DFT results

## N_O defect in amorphous InGaZnO4 with a low mass density of 4.75 g cm⁻³, O site coordinated by one Ga (1.88 Å), one Zn (2.01 Å) and two In (2.26, 2.45 Å) in the pristine host
r2SCAN meta-GGA results
remark: a learned potential made the glass; not checked against measurements, and a related check on crystals missed; a single hole may be bound too weakly; one site in one model
U_eff: -0.42 eV